Within detailed balance with unit sticking on optB88-vdW//rev-vdW-DF2, N(CH3)3 adsorbed on the Al-terminated Ni2Al3(10-11) surface (remark: the same calculation in rev-vdW-DF2 missed its lab check on binding energies) is found to have a desorption rate constant at 200 °C, log10(k/s⁻¹) of 5.6, a desorption rate constant at 300 °C, log10(k/s⁻¹) of 7.5 and a desorption rate constant at 400 °C, log10(k/s⁻¹) of 8.8.

adsorbed cyclo[CH2CH2CH2CH2CH2CH2CH2CH2] on η2-phase CuAl(001) with Al/Cu termination (lattice axes ordered b < c < a) was studied in detailed balance with unit sticking on rev-vdW-DF2 (remark: this method missed its lab check on binding energies), where its desorption rate constant at 200 °C, log10(k/s⁻¹) equals 10.5, its desorption rate constant at 300 °C, log10(k/s⁻¹) equals 11.5 and its desorption rate constant at 400 °C, log10(k/s⁻¹) equals 12.1.

CH2NH adsorbed on the Al/Ru-terminated RuAl(110) surface was studied in detailed balance with unit sticking on RPBE//rev-vdW-DF2 (remark: the same calculation in rev-vdW-DF2 missed its lab check on binding energies), where its desorption rate constant at 200 °C, log10(k/s⁻¹) equals 6.9, its desorption rate constant at 300 °C, log10(k/s⁻¹) equals 8.8 and its desorption rate constant at 400 °C, log10(k/s⁻¹) equals 10.1.

Al(CH3)2F adsorbed on Al-terminated D023-ZrAl3(110) was studied in detailed balance with unit sticking on rev-vdW-DF2 (remark: this method missed its lab check on binding energies; some starts fell apart, so it may be short-lived), where its desorption rate constant at 200 °C, log10(k/s⁻¹) equals 2.6, its desorption rate constant at 300 °C, log10(k/s⁻¹) equals 5.3 and its desorption rate constant at 400 °C, log10(k/s⁻¹) equals 7.1.